Crystal  Symmetry  System  Functional  Remark  Result  experiment
Co1 Sc1 Te1  F-43m  -  DFT (PBE)  -  lattice constant a 6.059 Å; density 6.913 g/cm³; mean distance to the nearest neighbour 2.624 Å; shortest distance between two atoms 2.624 Å  -
Al1 Ga1 N1 P1(11-20) surface  P3m1  7.0 Å film  DFT (PBEsol)  -  surface energy 0.45 J/m2  -
ordered AlAs<sub>0.5</sub>Sb<sub>0.5</sub>(010) surface  Cm  7.9 Å film  DFT (PBEsol)  -  work function 4.48 eV  -
Fe1 Mo1 P1(100) surface  Pnma  8.8 Å film  DFT (PBE)  doubtful  mean distance to the nearest neighbour 2.285 Å; distance between the film's outermost nuclei 8.534 Å; shortest distance between two atoms 2.170 Å  -
2H-NbS<sub>2</sub>  -  two-dimensional structure, 3 layers  optB88-vdW  -  work function 6.39 eV  -
1T-HfSe2  P-3m1  sheet, 4 layers  optB88-vdW  -  cleavage energy 0.41 J/m2  -
ordered Ba<sub>0.5</sub>Ca<sub>0.5</sub>F<sub>2</sub>(11-20) surface  R-3m  8.3 Å film  PW91  -  electron affinity 1.01 eV  -
monoclinic HfO<sub>2</sub>(010) surface  -  5.2 Å film  DFT (PBEsol)  -  electron affinity 1.95 eV  HfO2 (phase not stated): electron affinity 2.5 eV